| Formula | Symmetry | System | Theory | Remark | Result |
|---|---|---|---|---|---|
| cubic SnZrSrBaO6 | F-43m, No. 216 | - | r²SCAN+rVV10 | - | density 6.29 g cm⁻³; decomposition energy (negative if stable) 21 meV per atom; cohesive energy of the solid 6.18 eV per atom |
| orthorhombic CoBaSi2 | Pmmn, No. 59 | - | r2SCAN | - | mean atomic volume 20.2 Å³ per atom |
| cubic InTcZr2 | Fm-3m, No. 225 | - | r²SCAN+rVV10 | - | heat of formation -0.31 eV per atom |
| orthorhombic perovskite CoYO3 | - | - | r²SCAN+rVV10 | - | mean atomic volume 10.1 Å³ per atom |
| YNi7O12 | Im-3 | - | r2SCAN | - | magnetization M 0.35 μB/atom |
| orthorhombic ErNaGeO4 | Pnma, No. 62 | - | HSE06 | 4f levels left out | computed Eg (direct) 5.65 eV; computed band gap including spin-orbit coupling 5.52 eV |
| AlSbO3 | R3m | (11-23) surface | LDA | - | surface energy per unit area 1.19 J m-2 |
| monoclinic Sr2SiS4 | P2_1/m, No. 11 | (10-1) surface plane | r2SCAN | about 0.7 eV more on a face of like energy | semilocal electron affinity χ = E_vac − EC 1.27 eV; semi-local DFT ionization potential (IP) 4.67 eV |
| cubic SnCoHf | F-43m, No. 216 | without spin polarization | r2SCAN | - | mean atomic volume 18.8 Å³ per atom |
| monoclinic Hf4CO | P2_1/c, No. 14 | - | r2SCAN | - | fully quasi-harmonic mean linear thermal expansivity at room temperature computed with r2SCAN 6.9 ppm/K; r²SCAN fraction of the positive part of CTE(300 K) compensated by modes with γi < 0 0.00 % |
| tetragonal ZnCdGe2P4 | I-4, No. 82 | - | HSE06 | - | magnetization M 0.00 μB/atom |
| CrB-type MoB | - | - | phonons alone in r²SCAN, at 300 K | - | electron mean free path λ at room temperature (r2SCAN) 6.5 nm |
| Zr5AgSb3 | P63/mcm | - | r2SCAN | - | shear elastic modulus 65 GPa; Young's modulus of elasticity 166 GPa |
| monoclinic Zr3Ba2S8 | C2/m, No. 12 | (31-1) surface plane | r2SCAN | - | valence band maximum below the vacuum level 5.91 eV |
| TcRu | P-6m2 | - | r2SCAN | - | shear elastic modulus 189 GPa; Young's modulus of elasticity 477 GPa |
| monoclinic VLaO4 | P2_1/c, No. 14 | - | HSE06 | - | computed Eg (direct) 5.37 eV; density 5.05 g cm⁻³; decomposition energy (negative if stable) 27 meV per atom |